Calculated properties

formula & symmetry & system & theory & remark & result & measured \\
\hline
TiPdGe & F-43m & - & DFT-PBEsol & - & lowest optical phonon at the zone centre (negative if imaginary) 208.2 cm⁻¹; mean electronic relative permittivity 21.50; long-wavelength refractive index (mean over directions) 4.637; birefringence (extraordinary less ordinary index) 0.000 & - \\
strontium metaphosphate (SrP$_2$O$_6$) & P-31m & - & DFT-PBEsol & - & lowest optical phonon at the zone centre (negative if imaginary) 132.7 cm⁻¹; mean electronic relative permittivity 3.188; long-wavelength refractive index (mean over directions) 1.785; birefringence (extraordinary less ordinary index) -0.061 & SrP2O6 (amorphous): refractive index 1.5614 (at 546 nm) \\
AuAgCl6 & R-3 & -0.5% biaxial strain in the (0001) plane & DFT-HSE06 & - & lowest optical phonon at the zone centre (negative if imaginary) 55.16 cm⁻¹ & - \\
Al$_2$TaC$_3$ & P-3m1 & - & MACE-MPA-0 (machine-learned potential) & - & lowest optical phonon at the zone centre (negative if imaginary) 77.92 cm⁻¹ & - \\
Ti3Fe2Zn & P4/mmm & at 7.5 GPa & HSEsol & - & lowest optical phonon at the zone centre (negative if imaginary) 123.8 cm⁻¹ & - \\
Ba$_4$SiGeS$_4$Se$_4$ & Pm & [010] axis strained by +1.5%, remaining dimensions unchanged & DFT-PBEsol & - & lowest optical phonon at the zone centre (negative if imaginary) 47.37 cm⁻¹; mean electronic relative permittivity 5.567; long-wavelength refractive index (mean over directions) 2.359 & - \\
NbSi4C5 & P3m1 & - & DFT-PBEsol & - & lowest optical phonon at the zone centre (negative if imaginary) 33.82 cm⁻¹ & - \\
L12 TaRh$_3$ & - & -3.6% axial strain in the [110] direction & DFT-PBEsol & - & lowest optical phonon at the zone centre (negative if imaginary) 127.6 cm⁻¹ & - \\
WZnAl$_2$ & I-4m2 & pressurized to 15 GPa & PET-MAD-S 1.6 (machine-learned potential) & - & lowest optical phonon at the zone centre (negative if imaginary) 169.5 cm⁻¹ & - \\
Y$_2$Ir$_2$In & Immm & - & DFT-PBEsol & - & lowest optical phonon at the zone centre (negative if imaginary) 83.63 cm⁻¹; electron-phonon coupling constant λ 0.579; electrons' mean free path at 300 K 3.952 nm & - \\
Si5Ge3 & P1 & - & DFT-r2SCAN & - & lowest optical phonon at the zone centre (negative if imaginary) 119.3 cm⁻¹ & - \\
Gd$_2$Ni$_2$Sn & Immm & - & DFT-PBEsol & - & lowest optical phonon at the zone centre (negative if imaginary) 101.8 cm⁻¹ & - \\
CsKO & R3m & - & MACE-MPA-0 (machine-learned potential) & doubtful: it relaxed to a cell whose proportions differ from the given one's by over 8% & lowest optical phonon at the zone centre (negative if imaginary) 74.60 cm⁻¹ & - \\
Li$_2$CuAsS$_4$ & I-42m & - & DFT (LDA) & - & lowest optical phonon at the zone centre (negative if imaginary) 84.17 cm⁻¹ & - \\
Cs$_2$NaZnF$_6$ & Fm-3m & - & DFT-HSE06 & - & lowest optical phonon at the zone centre (negative if imaginary) -410.0 cm⁻¹ & - \\
HSbS2 & C2/m & +1.6% biaxial strain in the (010) plane & BEEF-vdW & - & lowest optical phonon at the zone centre (negative if imaginary) -45.23 cm⁻¹ & - \\